Calculated properties

HSE06 predicts that a neutral O vacancy (site 7 of 8) in Mg7ZnO8 [Cm] (32-atom cell) has a mean outward shift of the defect site's first shell of neighbours of 0.007 Å and a largest shift of a host atom of 0.039 Å.
r²SCAN gives the neutral point defect V_{Ti} (next to 12 Fe, 3 Pt and 1 Ti) in Ti-Fe-Pt compound Ti3Fe8Pt [#156] (supercell of 36 atoms) (remark: doubtful) a mean outward shift of the defect site's first shell of neighbours of -0.018 Å and a largest shift of a host atom of 0.111 Å.
r²SCAN gives a neutral Ge vacancy in La3In4Ge [I4/mcm] (32-atom cell) a mean outward shift of the defect site's first shell of neighbours of 0.194 Å and a largest shift of a host atom of 0.262 Å.
r²SCAN gives the neutral point defect V_{Sr} (site 1 of 3) in BaSr3Zr4O12 (barium strontium zirconium oxide) [#6] (supercell of 40 atoms) a mean outward shift of the defect site's first shell of neighbours of 0.234 Å and a largest shift of a host atom of 0.474 Å.
r²SCAN predicts that the neutral point defect V_{Al} (site 2 of 2) in Al4Ga2P3Sb3 [#115] (supercell of 24 atoms) has a mean outward shift of the defect site's first shell of neighbours of -0.184 Å and a largest shift of a host atom of 0.344 Å.
r²SCAN gives a neutral Cd vacancy in CdZnSe2 [Pmn21] (32-atom cell) a mean outward shift of the defect site's first shell of neighbours of -0.210 Å and a largest shift of a host atom of 0.298 Å.
r²SCAN predicts that a neutral Zn vacancy in Pd2AgZn [Fm-3m] (32-atom cell) has a mean outward shift of the defect site's first shell of neighbours of 0.013 Å and a largest shift of a host atom of 0.027 Å.
r²SCAN gives a neutral V vacancy in HfVAl2 [P4/mmm] (32-atom cell) a mean outward shift of the defect site's first shell of neighbours of 0.019 Å and a largest shift of a host atom of 0.044 Å.
r²SCAN gives the neutral point defect V_{Sc} in ScGe3 (scandium germanide) [#63] (supercell of 32 atoms) a mean outward shift of the defect site's first shell of neighbours of -0.071 Å and a largest shift of a host atom of 0.100 Å.
r²SCAN predicts that the neutral point defect V_{Ag} (4-fold site) in Ag2CoAlF7 (silver cobalt aluminum fluoride) [#74] (supercell of 44 atoms) has a mean outward shift of the defect site's first shell of neighbours of 0.111 Å and a largest shift of a host atom of 0.119 Å.
r²SCAN gives the neutral point defect Mg_{Mn} in Li2MgMnF6 (lithium magnesium manganese fluoride) [#146] (supercell of 40 atoms) a mean outward shift of the defect site's first shell of neighbours of -0.095 Å and a largest shift of a host atom of 0.125 Å.
r²SCAN predicts that the neutral point defect V_{Nb} in Ti-Nb-Zn compound Ti2NbZn [#123] (supercell of 32 atoms) has a mean outward shift of the defect site's first shell of neighbours of -0.040 Å and a largest shift of a host atom of 0.066 Å.
r²SCAN predicts that the neutral point defect V_{Zr} in Hf5ZrN6 (hafnium zirconium nitride) [#155] (supercell of 48 atoms) has a mean outward shift of the defect site's first shell of neighbours of 0.069 Å and a largest shift of a host atom of 0.070 Å.
HSE06 predicts that the neutral point defect Mg_{Zn} (site 4 of 4) in MgHgZn4S6 (magnesium mercury zinc sulfide) [#156] (supercell of 36 atoms) has a mean outward shift of the defect site's first shell of neighbours of 0.069 Å and a largest shift of a host atom of 0.071 Å.
r²SCAN predicts that a neutral Ni vacancy in CrNi2 [I4/mmm] (27-atom cell) has a mean outward shift of the defect site's first shell of neighbours of -0.021 Å and a largest shift of a host atom of 0.043 Å.
r²SCAN gives the neutral point defect V_{W} (site 1 of 2) in Ti2W3N5 (titanium tungsten nitride) [#187] (supercell of 40 atoms) a mean outward shift of the defect site's first shell of neighbours of 0.093 Å and a largest shift of a host atom of 0.272 Å.